## Ir_5/O-TiN(111) (full O layer on the next N sites), lowest-energy structure found, unreacted with the surface
DFT-PBEsol results
remark: the same calculation in r2SCAN+rVV10 missed its lab check; rests on an intact structure that is metastable against reacting with the surface; an idealized termination
energy gain per atom on clustering of isolated adatoms (positive if clustering is favorable): 2.85 eV
detachment energy of one atom to an isolated adatom: 3.85 eV
formation energy per atom relative to the bulk metal: 3.27 eV
E_b/n relative to isolated gas-phase atoms (positive = bound): 5.10 eV
splitting energy into 3-atom + 2-atom adsorbed clusters: 4.83 eV